| Formula | Space group | Theory | Remark | Result |
|---|---|---|---|---|
| Cs₃Te₂S | P6̄2m | HSE06 | - | calculated min. direct gap 1.72 eV; calculated band-gap energy (incl. SOC) 1.13 eV |
| InGa2AlO6 | C2/c | HSE06 | - | calculated min. direct gap 3.93 eV; calculated band-gap energy (incl. SOC) 3.89 eV |
| BaCaPrBiO₆ | P1̄ | HSE06 | 4f levels left out | calculated min. direct gap 3.82 eV |
| MgIn₂N₂ | R3̄m | HSE06 | - | calculated min. direct gap 1.18 eV; calculated band-gap energy (incl. SOC) 1.11 eV |
| PbZrO3 | Amm2 | HSE06 | - | calculated min. direct gap 3.97 eV; calculated band-gap energy (incl. SOC) 3.41 eV |
| orthorhombic LaInO₃ | - | HSE06 | - | calculated min. direct gap 4.34 eV; mass density 7.16 g/cm^3; energy above the lowest-energy combination of other phases -15 meV/atom |
| Cu₂SnTeS₂ | Cmc2₁ | HSE06 | - | calculated min. direct gap 0.71 eV; calculated band-gap energy (incl. SOC) 0.68 eV |
| CdSiN2 | Pna21 | HSE06 | - | calculated min. direct gap 3.35 eV |
| PbAu₂F₈ | I422 | HSE06 | - | calculated min. direct gap 4.20 eV |
| BiSc₃(BO₃)₄ | R32 | HSE06 | - | calculated min. direct gap 5.38 eV; calculated band-gap energy (incl. SOC) 4.18 eV; mass density 4.38 g/cm^3; energy above the lowest-energy combination of other phases 0 meV/atom |
| Ag₂HgGeSeS₃ | Cm | HSE06 | - | calculated min. direct gap 1.10 eV; calculated band-gap energy (incl. SOC) 1.09 eV |
| Mg₇Al₂₂O₄₀ | Cm | HSE06 | - | calculated min. direct gap 4.71 eV |
| alpha-Ag₃VO₄ | - | HSE06 | - | calculated min. direct gap 2.46 eV; calculated band-gap energy (incl. SOC) 2.04 eV |
| Y2Cr2O7 | Fd-3m | HSE06 | - | calculated min. direct gap 2.27 eV |
| HoInO3 | P63cm | HSE06 | 4f levels left out | calculated min. direct gap 3.76 eV; calculated band-gap energy (incl. SOC) 3.49 eV |
| In₅SnSb₃Te | P1 | HSE06+D3 | - | calculated min. direct gap 0.53 eV; calculated band-gap energy (incl. SOC) 0.31 eV; mass density 5.81 g/cm^3; energy above the lowest-energy combination of other phases 29 meV/atom |